a terminal O with a dangling bond, attached to one Si, near the interface of SiO2 on Si(111) in model 2 (0.7 Å into the amorphous SiO2 from interface 2, Fermi level at the VBM of Si, against H2 molecules) was studied in HSE (remark: one site in one model; not checked against measurements), where its E_form(q = 0) with respect to the H-passivated site equals 2.37 eV and its E_form(q = -1) with respect to the H-passivated site equals 2.62 eV.